Computed values

compound & space group & system & theory & remark & result \\
\hline
fluorite-type cobalt disilicide & Fm$\bar{3}$m & Si-site Fe, 1-in-32 replacement & optB86b-vdW & - & N(E) within ~0.4 eV of E$_{F}$ 0.393 states/eV per atom; degree of spin polarisation around E$_{F}$ 2.56 %; net magnetic moment of the simulation cell (spin only) 2.202 Bohr magnetons; largest on-site spin moment 1.954 Bohr magnetons \\
Ga$_{2}$Cu$_{2}$MgSr & C2/m & - & HSEsol & - & N(E) within ~0.4 eV of E$_{F}$ 0.325 states/eV per atom \\
InRh$_{4}$Ca$_{2}$Sb$_{3}$ & C222 & Sb-site Ge (5-fold site), 1-in-9 replacement & HSE & - & N(E) within ~0.4 eV of E$_{F}$ 0.429 states/eV per atom \\
Sn$_{2}$NbS$_{3}$Se$_{3}$ & P3m1 & Se-site Te (site 1 of 3), 1-in-12 replacement & r2SCAN+rVV10 & - & N(E) within ~0.4 eV of E$_{F}$ 0.239 states/eV per atom \\
Al$_{2}$HfSr$_{3}$O$_{9}$ & P$\bar{3}$m1 & Al-site Ga, doped with 16.7% gallium & mBEEF & - & N(E) within ~0.4 eV of E$_{F}$ 0.590 states/eV per atom \\
Al$_{12}$WNb$_{2}$Ti & Cmm2 & neutral vacancy on the Nb sublattice (site 2 of 2), supercell of 48 atoms & r2SCAN+rVV10 & - & N(E) within ~0.4 eV of E$_{F}$ 0.222 states/eV per atom \\
Al$_{2}$Zn$_{2}$La & I4/mmm & Al-site Hg, 1-in-10 replacement & HISS & - & N(E) within ~0.4 eV of E$_{F}$ 0.270 states/eV per atom \\
Ta$_{2}$Si (ditantalum silicide) & I4/mcm & - & HSE12s & - & N(E) within ~0.4 eV of E$_{F}$ 0.439 states/eV per atom \\
AlRu$_{2}$Nb & Fm$\bar{3}$m & Al-site Cd, 1-in-8 replacement & r²SCAN & - & N(E) within ~0.4 eV of E$_{F}$ 0.237 states/eV per atom \\
SnIn$_{4}$Ag$_{3}$ & P3m1 & neutral In-on-Sn antisite defect, supercell of 32 atoms & HSE & doubtful & N(E) within ~0.4 eV of E$_{F}$ 0.310 states/eV per atom \\
Rh$_{3}$W & P6$_{3}$/mmc & W-site Sc, 1-in-6 replacement & OFR2 & - & N(E) within ~0.4 eV of E$_{F}$ 0.675 states/eV per atom \\
MoPtNi2 & I4/mmm & - & SOGGA & - & N(E) within ~0.4 eV of E$_{F}$ 0.835 states/eV per atom \\
W$_{4}$NbTa$_{3}$ & Pmmm & - & GGA-PBEsol & - & N(E) within ~0.4 eV of E$_{F}$ 0.733 states/eV per atom; polycrystalline shear modulus in the Voigt-Reuss-Hill approximation 79.08 GPa; E$_{VRH}$ 215.4 GPa; Poisson's ratio from the Hill-averaged bulk and shear moduli 0.362 \\
HfSc$_{3}$Mg$_{2}$ & P4/mmm & - & r²SCAN & - & N(E) within ~0.4 eV of E$_{F}$ 0.981 states/eV per atom \\
CeS$_{2}$ (cerium disulfide) & P4/nmm & S-site I (8-fold site), 1-in-16 replacement & MGGAC & - & N(E) within ~0.4 eV of E$_{F}$ 0.462 states/eV per atom; degree of spin polarisation around E$_{F}$ 47.73 %; largest on-site spin moment 0.849 Bohr magnetons \\
HfGa2-type Al$_{2}$Ti & - & Al-site Pd (next to 8 Al and 4 Ti), doped with 12.5% palladium & r2SCAN+rVV10+SOC & - & N(E) within ~0.4 eV of E$_{F}$ 0.507 states/eV per atom \\
InNiNb$_{4}$C$_{2}$ & P$\bar{6}$m2 & neutral In-on-Nb antisite defect (site 2 of 2), supercell of 32 atoms & OFR2 & - & N(E) within ~0.4 eV of E$_{F}$ 0.523 states/eV per atom \\
Mo$_{5}$Hf$_{5}$Ge$_{6}$ & P321 & Ge-site Al (next to 2 Ge, 5 Hf and 4 Mo), 1-in-12 replacement & GGA-PBEsol & doubtful: the average over energy may be far from the value at the Fermi level itself, and can even change the other way & N(E) within ~0.4 eV of E$_{F}$ 0.664 states/eV per atom \\
Al$_{4}$Cu$_{2}$Ni & I4/mmm & neutral Al-on-Ni antisite defect, supercell of 28 atoms & GGA-PBEsol & - & N(E) within ~0.4 eV of E$_{F}$ 0.267 states/eV per atom \\
Ga6N2As3Sb & Pmm2 & - & r²SCAN & - & N(E) within ~0.4 eV of E$_{F}$ 0.067 states/eV per atom \\
GaAg$_{2}$Ba$_{4}$ & R$\bar{3}$m & neutral Ag-on-Ga antisite defect, supercell of 28 atoms & rev-vdW-DF2 & - & N(E) within ~0.4 eV of E$_{F}$ 0.852 states/eV per atom \\
Ni$_{2}$Rh$_{4}$Ti$_{2}$B & I4/mmm & Ti-site Hf, 1-in-8 replacement & vdW-DF-C09 & - & N(E) within ~0.4 eV of E$_{F}$ 0.558 states/eV per atom \\
Ga$_{2}$ZnCo$_{3}$ & P4/mmm & Co-site Fe (next to 8 Ga), 1-in-12 replacement & HSE & - & N(E) within ~0.4 eV of E$_{F}$ 0.254 states/eV per atom \\
half-Heusler MnNiSb & F$\bar{4}$3m & neutral vacancy on the Sb sublattice, supercell of 24 atoms & AM05 & - & N(E) within ~0.4 eV of E$_{F}$ 0.419 states/eV per atom; degree of spin polarisation around E$_{F}$ 30.73 %; net magnetic moment of the simulation cell (spin only) 32.2 Bohr magnetons; largest on-site spin moment 3.724 Bohr magnetons \\
Ba$_{8}$Sb$_{5}$Te & I$\bar{4}$ & neutral vacancy on the Ba sublattice (site 2 of 2), supercell of 28 atoms & HSEsol & - & N(E) within ~0.4 eV of E$_{F}$ 0.684 states/eV per atom \\
PtCuSrGe$_{2}$ & I$\bar{4}$m2 & Ge-site Si, 1-in-10 replacement & r²SCAN & - & N(E) within ~0.4 eV of E$_{F}$ 0.432 states/eV per atom \\
Sn$_{2}$Si$_{6}$C$_{7}$Ge & Cm & neutral Ge-on-Sn antisite defect (site 1 of 2), supercell of 32 atoms & GGA-PBEsol & - & N(E) within ~0.4 eV of E$_{F}$ 0.087 states/eV per atom \\
SnGe$_{15}$ & P$\bar{4}$2m & Ge-site In (site 1 of 6), doped with 3.33% indium & r²SCAN & - & N(E) within ~0.4 eV of E$_{F}$ 0.102 states/eV per atom \\
MoTaS$_{3}$Se & P$\bar{3}$m1 & neutral vacancy on the Mo sublattice, supercell of 36 atoms & HSE & - & N(E) within ~0.4 eV of E$_{F}$ 0.289 states/eV per atom \\
AgAu$_{2}$PdBa$_{6}$ & R3 & neutral vacancy on the Au sublattice (next to 6 Ba and 1 Pd), supercell of 30 atoms & r²SCAN & - & N(E) within ~0.4 eV of E$_{F}$ 0.730 states/eV per atom \\
MoTi$_{7}$CN$_{3}$ & Cm & neutral Mo self-interstitial, supercell of 36 atoms & BEEF-vdW & - & N(E) within ~0.4 eV of E$_{F}$ 0.572 states/eV per atom \\
ω-tungsten diboride & - & W-site Au, 1-in-16 replacement & N12 & - & N(E) within ~0.4 eV of E$_{F}$ 0.274 states/eV per atom \\